{"formula": "baddeleyite-type hafnium oxide", "case": "Ta on the Hf site, lowest-energy configuration for each charge state", "xc": "r2SCAN meta-GGA", "remark": "not checked against measurements", "relaxation volume (charge 0) [Å³]": -1.2}
{"formula": "alpha-gallium nitride", "case": "Sb on the Ga site, lowest-energy configuration for each charge state", "xc": "HSEsol", "remark": "not checked against measurements", "relaxation volume (charge +2, Fermi level at the valence band top) [Å³]": 7.2, "relaxation volume (charge +2, Fermi level at the conduction band bottom) [Å³]": 19.0, "slope of the formation energy with tensile biaxial strain in the (001) plane (charge +2, Fermi level at the valence band top) [meV/%]": -210, "slope of the formation energy with tensile strain under uniaxial stress along [100] (charge +2, Fermi level at the valence band top) [meV/%]": -70}
{"formula": "alpha-alumina", "sg": "R-3c", "case": "oxygen–aluminum divacancy, lowest-energy configuration for each charge state", "xc": "DD-r²SCAN", "remark": "not checked against measurements", "relaxation volume (charge -1, Fermi level at the valence band top) [Å³]": 4.2, "relaxation volume (charge -1, Fermi level at the conduction band bottom) [Å³]": -3.8, "slope of the formation energy with tensile biaxial strain in the (001) plane (charge -1, Fermi level at the valence band top) [meV/%]": -181, "slope of the formation energy with tensile strain under uniaxial stress along [100] (charge -1, Fermi level at the valence band top, minimum over orientations) [meV/%]": -101, "slope of the formation energy with tensile strain under uniaxial stress along [100] (charge -1, Fermi level at the valence band top, maximum over orientations) [meV/%]": -8}
{"formula": "diamond cubic silicon", "sg": "Fd-3m", "case": "Ir interstitial, lowest-energy configuration for each charge state", "xc": "DD-r²SCAN", "remark": "the spin is unsure", "relaxation volume (charge +1, Fermi level at the valence band top) [Å³]": 13.7, "relaxation volume (charge +1, Fermi level at the conduction band bottom) [Å³]": 10.9, "slope of the formation energy with tensile biaxial strain in the (001) plane (charge +1, Fermi level at the valence band top, minimum over orientations) [meV/%]": -134, "slope of the formation energy with tensile biaxial strain in the (001) plane (charge +1, Fermi level at the valence band top, maximum over orientations) [meV/%]": -53, "slope of the formation energy with tensile strain under uniaxial stress along [110] (charge +1, Fermi level at the valence band top, minimum over orientations) [meV/%]": -92, "slope of the formation energy with tensile strain under uniaxial stress along [110] (charge +1, Fermi level at the valence band top, maximum over orientations) [meV/%]": 12}
{"formula": "4H-silicon carbide", "case": "Na interstitial, most stable configuration on the diffusion path", "xc": "HSE06 hybrid DFT", "remark": "not checked against measurements", "relaxation volume (charge +1, Fermi level at the valence band top) [Å³]": 10.9, "relaxation volume (charge +1, Fermi level at the conduction band bottom) [Å³]": 11.3}
{"formula": "wurtzite AlN", "sg": "P63mc", "case": "Ru on Al's site, in its lowest form at each charge", "xc": "DD-r²SCAN", "remark": "not checked against measurements", "relaxation volume (charge 0) [Å³]": 4.7, "slope of the formation energy with tensile biaxial strain in the (001) plane (charge 0) [meV/%]": -194, "slope of the formation energy with tensile strain under uniaxial stress along [100] (charge 0, minimum over orientations) [meV/%]": -78, "slope of the formation energy with tensile strain under uniaxial stress along [100] (charge 0, maximum over orientations) [meV/%]": -50}
{"formula": "B20 CoSi", "sg": "P213", "case": "Hf on Co's site", "xc": "r2SCAN meta-GGA", "remark": "not checked against measurements", "relaxation volume [Å³]": 16.5, "slope of the formation energy with tensile biaxial strain in the (001) plane [meV/%]": -313, "slope of the formation energy with tensile strain under uniaxial stress along [100] [meV/%]": -113}
{"formula": "Ge (germanium)", "sg": "P63/mmc", "case": "Hf_Ge at the (0001) I3 (T2) stacking fault, defect charge of 0", "xc": "r²SCAN (VASP)", "relaxation volume (far from the fault) [Å³]": 14.4}
{"formula": "InGaZnO4 (IGZO)", "sg": "P2/m", "case": "Zn vacancy complexed with Si on the Ga site, cation-ordered supercell, global-minimum configuration found per charge state", "xc": "HSE06 hybrid DFT", "remark": "not checked against measurements", "relaxation volume (charge -1, Fermi level at the valence band top) [Å³]": -3.2, "relaxation volume (charge -1, Fermi level at the conduction band bottom) [Å³]": -6.9, "slope of the formation energy with tensile biaxial strain in the (001) plane (charge -1, Fermi level at the valence band top) [meV/%]": 18, "slope of the formation energy with tensile strain under uniaxial stress along [100] (charge -1, Fermi level at the valence band top) [meV/%]": -18}
{"formula": "monoclinic zirconia", "sg": "P21/c", "case": "O vacancy complexed with C on the O site, lowest-energy configuration for each charge state", "xc": "HSE06 hybrid DFT", "remark": "not checked against measurements", "relaxation volume (charge -2, Fermi level at the valence band top) [Å³]": 5.8, "relaxation volume (charge -2, Fermi level at the conduction band bottom) [Å³]": 6.9, "slope of the formation energy with tensile biaxial strain in the (001) plane (charge -2, Fermi level at the valence band top) [meV/%]": -160, "slope of the formation energy with tensile strain under uniaxial stress along [100] (charge -2, Fermi level at the valence band top) [meV/%]": -123}
{"formula": "cubic gallium arsenide", "case": "Ga vacancy complexed with As on the Ga site, lowest-energy configuration for each charge state", "xc": "r2SCAN meta-GGA", "relaxation volume (charge 0) [Å³]": -12.7, "slope of the formation energy with tensile biaxial strain in the (001) plane (charge 0, minimum over orientations) [meV/%]": 53, "slope of the formation energy with tensile biaxial strain in the (001) plane (charge 0, maximum over orientations) [meV/%]": 81, "slope of the formation energy with tensile strain under uniaxial stress along [110] (charge 0, minimum over orientations) [meV/%]": 4, "slope of the formation energy with tensile strain under uniaxial stress along [110] (charge 0, maximum over orientations) [meV/%]": 66}
{"formula": "Ru (ruthenium)", "sg": "Fm-3m", "case": "Zn_Ru at the (111) intrinsic stacking fault", "xc": "r²SCAN (VASP)", "relaxation volume (far from the fault) [Å³]": 0.8}